Q: What does r2SCAN give for an In atom (bonded to 6 O; 2.98 Å from the defect) at interstitial H (charge +1; as a hydroxyl; nearest metals Zn at 2.3 Å, Zn at 2.5 Å, Ga at 2.7 Å, Ga at 3.0 Å and In at 3.0 Å) in melt-quenched amorphous InGaZnO<sub>4</sub> (quench rate 270 K/ps) (remark: not checked against measurements; a learned potential made the glass; without the cell's charged background, about 0.2 eV higher per unit of positive charge; with the core hole its sign may differ)?
A: The In 1s binding energy shift without final-state effects, relative to the In average in the defect-free film is -0.06 eV and the initial-state ΔBE(In 1s) vs. the same atom without the defect is -0.01 eV.

Task: estimate the rev-vdW-DF2 result for the band of the O-H stretch of weakly hydrogen-bonded OH bonded to two Al (the lower in wavenumber of 2 such; one mode per cell) at the reacting site before the step O-SiMe3* + Al2Me6 → O-Al2Me5* + SiMe4 (earlier: SiMe3(NMe2) binds at O-H and loses NMe2 as HNMe2) on hydroxylated α-Al<sub>2</sub>O<sub>3</sub>(0001) surface with 15.3 bridging OH groups per nm² (1.4 nm² surface cell).
Answer: bond length averaged over the stretching bonds 0.968 Å

Q: What does r2SCAN+rVV10 give for 1 Sc_Mg + 1 Li_Mg in 16-formula-unit rock-salt MgO (most stable of the configurations tested, unstressed I4/mmm structure) (remark: not checked against measurements)?
A: The effective coordination number of Li is 6, the maximum Li displacement from the ideal position is 0.00 Å, the average bond length d<sub>av</sub> of Sc is 2.087 Å, the d<sub>min</sub> of Sc bonds is 2.069 Å, the effective coordination number of Sc is 6 and the maximum Sc displacement from the ideal position is 0.00 Å.

Task: estimate the optB86b-vdW on r2SCAN geometries result for Ca on Sc's site in ScAl in Pm-3m (rich limits set by the pure elements or spontaneous vacancies, ignoring other compounds) (remark: not checked against measurements).
Answer: Ca impurity formation energy in the Sc-rich limit, referenced to bulk Ca 0.73 eV and Ca impurity formation energy in the Al-rich limit, referenced to bulk Ca -0.22 eV

Q: What does r2SCAN+rVV10 give for the reaction In(CH3)3(g) → In(CH3)2* + CH3* (dissociative adsorption; In(CH3)2 goes to the Ge rest atom and CH3 to the Ge adatom) at an adatom and the nearest rest atom (bare Ge and bare Ge) on unpassivated Ge(111)-2×2 surface with germanium adatoms (1.66 nm² supercell)?
A: The bond distance of the new In-Ge bond in the product state is 2.63 Å and the bond distance of the new C-Ge bond in the product state is 1.98 Å.

Q: What does r2SCAN give for a palladium-for-hafnium substitution in ZrHfO<sub>4</sub> in Cmmm, #65?
A: The nearest-neighbour distance d<sub>NN</sub> of Pd (neighbour: O), charge -2 is 2.16 Å, the displacement of Pd from the lattice site in charge state -2 is 0.00 Å, the nearest-neighbour distance d<sub>NN</sub> of Pd (neighbour: O), charge -3 is 2.17 Å, the displacement of Pd from the lattice site in charge state -3 is 0.00 Å, the nearest-neighbour distance d<sub>NN</sub> of Pd (neighbour: O), charge -4 is 2.01 Å and the displacement of Pd from the lattice site in charge state -4 is 1.20 Å.

Q: What does r2SCAN give for ordered Cu-for-W substitution (1 per 16 W sites) in W in Im-3m, #229 (charge-neutral W<sub>15</sub>Cu cell with Pm-3m symmetry, uniaxial tensile loading along [100], all other stress components relaxed to zero)?
A: The strain energy at 13.8% tensile strain is 227.9 meV per atom, the strain energy at 15% tensile strain is 254.8 meV per atom, the strain energy at 16.2% tensile strain is 282.4 meV per atom and the strain energy at 17.5% tensile strain is 308.9 meV per atom.

Task: estimate the HSE06 result for B on O's site in rutile GeO2 in P42/mnm.
Answer: displacement of B from the lattice site in charge state +3 1.75 Å

Q: What does r2SCAN+rVV10 give for the ligand transfer F* + GeCl4 → Cl* + GeFCl3, which hands Cl to a top Zn atom (originally bonded to 5 F) on ZnF<sub>2</sub>(110) facet (1.65 nm² supercell) (remark: not checked against measurements)?
A: The adsorption energy E<sub>ads</sub> prior to reaction, with negative values for exothermic adsorption is -0.88 eV, the net reaction energy including product desorption, relative to the separated reactants is -0.03 eV, the energy of the adsorbed product state with respect to the separated reactants is -0.63 eV, the reaction energy of the product desorption step is 0.59 eV and the E<sub>rxn</sub> for the most stable form of the surface found, isolated reactants to isolated products is -0.18 eV.

Task: estimate the r2SCAN+rVV10//rev-vdW-DF2 result for the reaction Si3H8* → SiH3SiHSiH3* + H* on Si-terminated TaSi2(10-12) precovered with 3.9 N(CH3)2 per nm² (1.53 nm² cell) (remark: the same calculation in rev-vdW-DF2 missed its lab check on clean surfaces' barriers; an adsorbed state may be short-lived; it may split as it lands; the saddle has no imaginary mode on a rigid slab; the layer rearranges into a higher form than its reference, and a lower one may exist; the saddle is mainly another motion than the bond's breaking).
Answer: barrier height from the adsorbed reactant to the transition state 0.73 eV

Task: estimate the RPBE on r2SCAN+rVV10 geometries result for a shorted capacitor of tetragonal (P4mm) PbTiO3 (001) between RuO2-ended SrRuO3(001) electrodes (17 cation planes thick, ending in PbO, cubic perovskite SrRuO3 strained to fit the film, abrupt single-domain model, with Ca in place of all the outermost cations at its top interface, polarized toward the top interface) (remark: the same calculation in HSE06 missed its lab check; sensitive to spin; a band edge is near the Fermi level in r2SCAN+rVV10, so carriers may spill into the film).
Answer: Φ<sub>n</sub> (P pointing away from the interface) 1.06 eV, electron Schottky barrier height with polarization pointing toward the interface -0.10 eV, p-type SBH (polarization away from the interface) 0.64 eV and hole barrier Φ<sub>h</sub> at the interface with positive bound polarization charge 1.80 eV

Task: estimate the HSE06-D3(BJ)//r2SCAN+rVV10 result for a neutral S atom on Si's site in 2×1-reconstructed clean Si(001) surface at +1.5% biaxial in-plane strain (2.44 nm² supercell) (remark: r2SCAN+rVV10 missed its lab check; its electronic state is in doubt; may include the trapping of the dopant's carrier; the reference's carrier lies at the surface, so it depends on that one's depth).
Answer: energy change on moving the atom from the ninth layer to the top layer -3.18 eV, layer-9-to-layer-3 segregation energy, beneath-dimer-row position, negative values favour segregation -1.29 eV, segregation energy from the ninth to the fourth atomic layer (between the dimer rows), negative if favourable -0.28 eV and sixth-layer segregation energy, referenced to the ninth layer, negative if favourable -0.21 eV

Task: estimate the HSE06 result for interstitial H near the interface of SiO2 on Si(110) (4.4 Å into the amorphous SiO2 from interface 1, bonded to 1 O at charge +1, bonded to 1 Si at charge -1) (remark: one site in one model).
Answer: net magnetic moment (spin only) in charge state 0 1 μB, partial charge of the hydrogen atom from intrinsic atomic orbitals, charge state 0 0.02 e and highest Hirshfeld atomic spin density, on H, q = 0 0.80 μB

Q: What does rev-vdW-DF2 give for a 6-atom Co cluster on bare monoclinic WO3(001) (lowest form found, unreacted with the surface) (remark: the same calculation in r2SCAN+rVV10 missed its lab check; may include a change of the surface itself; an atom lies within the surface; includes the cost of raising sunken adatoms to the surface)?
A: The cluster binding energy per atom vs. separated adatoms on the surface (positive = bound) is 0.05 eV and the detachment energy of one atom to an isolated adatom is -0.30 eV.

Task: estimate the LAK on r2SCAN geometries result for Sn-substituted InGaZnO<sub>4</sub> (R3m, 25% of the Zn sublattice, 3.1×10²¹ cm⁻³) (Ga and Zn on separate crystal planes, periodically arranged neutral dopants, cell fixed to the undoped r2SCAN one, site point group m, spin-orbit interaction omitted) (remark: not checked against measurements; the host is distorted throughout the cell; another form is close in energy, and other methods may prefer it).
Answer: calculated band center of the Sn s-derived in-gap state above the valence band edge 2.57 eV, calculated minimum energy of the Sn s in-gap band above the VBM 2.14 eV, calculated upper limit of the Sn s impurity level in the bandgap, referenced to the VBM 2.81 eV, filling of the Sn s level in the gap 100 % and Sn share of the in-gap Sn s level 32 %

Task: estimate the PBEsol result for vacancy-mediated indium diffusion on the gold sublattice in Au (path: the lowest for long-range travel) (remark: a rival form or path lies close; this method missed its lab check).
Answer: lowest principal component of the activation elastic dipole tensor, transition state minus the orientation average of the ground state (positive if the crystal expands) 0.9 eV, intermediate principal component of the activation elastic dipole, saddle point minus orientation-averaged ground state (positive if it expands the crystal) 1.5 eV and maximum eigenvalue of the elastic dipole difference P<sub>saddle</sub> − ⟨P<sub>gs</sub>⟩, with ⟨ ⟩ the average over orientations (positive = expansive) 6.9 eV

Task: estimate the RPBE ΔSCF on r2SCAN+rVV10 geometries result for an Al atom (bonded to 3 H and N, and to 3 Cu of the surface) of intact adsorbed AlH3(NMe3) on pristine Cu(111) (coverage = 1.14/nm2) (remark: not checked against measurements; at best metastable, as a reacted form is lower).
Answer: core-level Al 2p3/2 binding-energy shift (relative to Al bonded to 3 H and N in gaseous AlH3(NMe3), after adding the adsorbate-free surface's work function) -0.51 eV

Q: What does r2SCAN+rVV10 give for the ligand transfer F* + TiCl4 → Cl* + TiFCl3, which hands Cl to a top Sn atom (originally bonded to 5 O and 1 F) on fluorinated (110) face of rutile-phase SnO<sub>2</sub> carrying 9.3 fluorine atoms per square nanometer (1.29 nm² supercell) (remark: this method missed its lab check on barriers; a higher saddle may lie on the way; sensitive to the slab's thickness)?
A: The intrinsic barrier from the adsorbed state is 0.37 eV, the energy of the transition state relative to the isolated reactants is -0.12 eV and the activation energy of the reverse reaction, measured from the adsorbed products is 0.82 eV.

Task: estimate the HSE06 result for the complex formed by a nitrogen-for-oxygen substitution and a carbon-for-oxygen substitution in o-HfO<sub>2</sub> in Pca2<sub>1</sub>, #29 (charge 0, spin 1/2, on the O site with 4 Hf at a mean 2.18 Å and the O site with 4 Hf at a mean 2.18 Å, about C1 symmetry, nucleus: Hf with 6 O at 2.03 to 2.38 Å and 1 C at 2.57 Å, 2.57 Å from the atom with the most spin) (remark: the electron may be partly the host's own).
Answer: integrated spin magnetization in the atom's Voronoi volume 0.048 electrons, s contribution to the site's PAW-sphere spin magnetisation 0.001 electrons, local p-channel spin population (PAW-sphere projection) 0.004 electrons and N<sub>d</sub>↑ − N<sub>d</sub>↓ in the atom's PAW sphere 0.031 electrons

Q: What does PBEsol on r2SCAN geometries give for a chromium-for-titanium substitution in Ti<sub>5</sub>Si<sub>3</sub> in P6<sub>3</sub>/mcm, #193 (lowest-energy inequivalent site, rich limits bounded by the elemental phases or spontaneous vacancy formation, competing compounds not considered) (remark: not checked against measurements)?
A: The Cr impurity formation energy in the Ti-rich limit, referenced to bulk Cr is 0.44 eV and the Cr impurity formation energy in the Si-rich limit, referenced to bulk Cr is -0.90 eV.

Task: estimate the HSE06 result for Zr on Si's site next to interstitial Na in alpha-quartz SiO2 in P3221 (in its lowest form at each charge) (remark: not checked against measurements).
Answer: ΔE^f (q = +1, E<sub>F</sub> = E<sub>v</sub>, hydrostatic, ΔV/V<sub>0</sub> = -1.5%) 112 meV, ΔE^f (q = +1, E<sub>F</sub> = E<sub>v</sub>, hydrostatic, ΔV/V<sub>0</sub> = +1.5%) -97 meV, E<sub>form</sub>(ε<sub>biax</sub> = -2%) − E<sub>form</sub>(ε<sub>biax</sub> = 0), (001) plane, q = +1, E<sub>F</sub> = E<sub>V</sub> 351 meV, E<sub>form</sub>(ε<sub>biax</sub> = +2%) − E<sub>form</sub>(ε<sub>biax</sub> = 0), (001) plane, q = +1, E<sub>F</sub> = E<sub>V</sub> -263 meV, strain-induced shift in formation energy for the lowest-energy defect orientation, uniaxial stress along [100], -1% strain, q = +1, E<sub>F</sub> = E<sub>VBM</sub> 18 meV and strain-induced shift in formation energy for the lowest-energy defect orientation, uniaxial stress along [100], +1% strain, q = +1, E<sub>F</sub> = E<sub>VBM</sub> -119 meV

Task: estimate the r2SCAN ΔSCF on r2SCAN+rVV10 geometries result for a C atom (in C7H9; bonded to H and 2 C, and to Ir of the surface; one of 2 alike) of the adsorbed product of the step Ru(EtCp)2 → Ru(EtCp)* + EtCp* on p(2×2)-O/Ir(111) (0.25 ML, fcc hollow) (coverage = 0.98/nm2) (remark: its lab check passed, but had no case like this; the product may have lower forms).
Answer: C 1s core-level binding energy relative to E<sub>F</sub> (calibrated against one experimental peak) 283.65 eV

Task: estimate the rev-vdW-DF2 result for Hf(NH<sub>2</sub>)Br<sub>3</sub>* + H* → Hf(NH<sub>2</sub>)Br<sub>2</sub>* + HBr* on HfN(100) (Hf/N termination) (remark: a lower path, on which other bonds change too, may exist; freeing the products takes more than this barrier; a reactant or product has no intact minimum).
Answer: Hf–Br distance in the transition state, breaking bond 3.45 Å, Br···H distance in the TS geometry (bond making) 1.62 Å, transition-state imaginary-mode wavenumber with immobile slab atoms, sign dropped 68 cm^-1, net Bader charge of the adsorbate at the transition state -0.83 e and ΔZPE‡ (forward) -0.05 eV

Q: What does rev-vdW-DF2 give for upward diffusion of subsurface oxygen at the Co/Si-terminated (110) facet of CoSi<sub>2</sub> (4 O adatoms per cell (4.9 nm⁻²), the most weakly bound one resurfacing from its preferred site at most 2.15 Å deep to its preferred surface site while the rest remain adsorbed) (remark: not checked against measurements; a whole plane shifted sideways, so it may depend on the slab's size)?
A: The ZPE-uncorrected overall barrier is 0.57 eV, the shift in activation energy due to zero-point vibrations is -0.03 eV and the frequency factor at 300 °C is 7.3e+12 s⁻¹.